DFT results

Within r2SCAN ΔSCF on r2SCAN+rVV10 geometries, a Hf atom (bonded to 4 F, and to 2 O of the surface) of intact adsorbed HfF4 on amorphous SiO2 with a surface fluorine density of 4.1 nm⁻² (areal coverage of 0.69 per square nanometer) (remark: its lab check passed, but had no case like this; one small patch, and a learned potential made the glass; the surface is metastable, as it has a lower form; its calibration, in a metal, may not carry over; less sure for a transition metal in a compound) is found to have a core-level Hf 4f7/2 binding energy (from the vacuum level of the adsorbate-free surface, calibrated to one measured line) of 23.92 eV.
Within r²SCAN, the recoil ejection of Si from the surface of bare β-Si3N4(10-10) (kick along the outward normal to the Si atom, which has 3 Si-N bonds to the surface and lies 0.08 Å below the highest atom, 1.32 nm² cell at 0 K) (remark: not checked against measurements) is found to have a frozen-atom removal energy (to take neutral Si far away with every atom frozen) of 13.45 eV.
The Ti_Hf-v_O associate in ferroelectric orthorhombic hafnium oxide (charge +1, spin 1/2, on the O site with 4 Hf at a mean 2.18 Å, about C1 symmetry, nucleus: Ti with 6 O at 1.91 to 2.30 Å, part of the defect and with the most spin) was studied in HSE (remark: transition-metal guests' couplings missed their lab check; much of the isotropic part may be the PAW potential's error; the electron may be partly the host's own; the orbital term is left out, and may be large), where its isotropic ⁴⁷Ti hyperfine coupling a equals 27.2 MHz.
Within PBE0-D3(BJ)//ωB97X-D3(BJ), gas-phase H2O activation by Ir(CH2CHCH2)(CO)2 through oxidative addition to yield IrH(CH2CHCH2)(OH)(CO)2 (remark: the same calculation in ωB97M-V missed its lab check on transition metals' reaction enthalpies) is found to have a reaction enthalpy at 298 K of 31.0 kJ/mol.